bare Mo(110) slab, reaction AlCl3 → AlCl2* + Cl* at a full inhibitor layer of (dimethylamino)trimethylsilane (bound by SiMe3(NMe2) → SiC5H14N* + ½ H2; 2.0 per nm²), 1.54 nm² cell, gas at 10 Pa
functional: transition-state theory on r2SCAN+rVV10
remark: not checked against measurements; a higher saddle may lie on the way; the inhibitors move aside, over an unknown barrier; with estimated vibrations
log10 of the reaction probability per surface collision at 250 °C: 0.0

bare TiN(100), reaction MoCl5 → MoCl4* + Cl* at a full inhibitor layer of phenol (bound by phenol → C6H5O* + ½ H2; 5.6 per nm²), 1.78 nm² cell, gas at 10 Pa
functional: transition-state theory on optB88-vdW//r2SCAN+rVV10
remark: not checked against measurements; from a constrained structure, not a true saddle; the top may be a constrained point on the way into the layer; with estimated vibrations
log10 of the reaction probability per surface collision at 400 °C: -36.8